Computed values

Formula & Case & Functional & Remark & Result \\
\hline
gaseous SeH(tBu) & name: (tert-butyl)hydridoselenium & B2GP-PLYP-D3(BJ)//ωB97X-D3(BJ) & not checked against measurements & adiabatic ionization energy 8.47 eV \\
gaseous WO(NMe2) & name: (dimethylamido)oxotungsten & PBE0-D3(BJ)//ωB97X-D3(BJ) & not checked against measurements; a ground state's spin is unsure & adiabatic ionization energy 7.24 eV; adiabatic electron affinity 0.98 eV; anion vertical detachment energy 1.06 eV \\
gaseous GaEtCl2 & name: dichloro(ethyl)gallium & B2GP-PLYP-D3(BJ)//ωB97X-D3(BJ) & not checked against measurements & adiabatic ionization energy 9.67 eV; adiabatic electron affinity 1.12 eV; anion vertical detachment energy 2.28 eV \\
gaseous CoOF2 & name: difluorooxocobalt & B2GP-PLYP-D3(BJ)//ωB97X-D3(BJ) & not checked against measurements; lacks the spin-orbit correction & adiabatic ionization energy 12.88 eV \\